formula	theory	remark	minimum Co(ads)-Co(surf) bond distance [angstrom]	d(C_ads–Co_surf), shortest [angstrom]	longest Co–C bond in the adsorbed species [angstrom]	largest C-C bond length inside the adsorbate [angstrom]	internal Co-O bond length of the adsorbate [angstrom]	longest C–O bond in the adsorbed species [angstrom]
Co(CH<sub>2</sub>CCH<sub>2</sub>)(CO)<sub>2</sub> adsorbed on the Co(0001) surface	rev-vdW-DF2	some starts fell apart, so it may be short-lived	2.35	1.87	2.30	1.46	1.97	1.26